[rev-vdW-DF2 on r2SCAN+rVV10 geometries] single W atom on suspended monolayer h-BN with a B monovacancy, 4% biaxial tension applied (remark: not checked against measurements; assumes that the spin changes freely; leaving the opening costs more): cross-layer diffusion barrier starting at the landing site = 0.44 eV
[harmonic transition-state theory on optB88-vdW//rev-vdW-DF2] dissociation of adsorbed IrF₆ into adsorbed IrF₅ and F on Ir(111) (remark: the same calculation in rev-vdW-DF2 missed its lab check on barriers): log10 of the forward rate constant in s⁻¹ at 200 °C = 10.5, log10 of the forward rate constant in s⁻¹ at 300 °C = 10.8, log10 of the forward rate constant in s⁻¹ at 400 °C = 11.1, log10 kb (s⁻¹ per site, unit coverages) at 300 °C = 4.5, log₁₀ of the surface reaction probability per collision from the gas phase at 300 °C = 0.0